Computed values

formula; functional; remark; result
amorphous titanium tantalum oxide (Ti₀.₆₁Ta₀.₃₉O₂.₁₉₅); r²SCAN+rVV10; a learned potential made the glass; "mass density ρm 5.712 g cm⁻³; E-modulus 106.527 GPa; avg. CN of cations 5.688; mean bond distance 1.952 Å; formation energy E_f -3.173 eV/atom"
amorphous Co-Mo-Sc (13 at.% Mo and 13 at.% Sc, balance Co); r²SCAN; a learned potential made the glass; dens. 7.99 g cm⁻³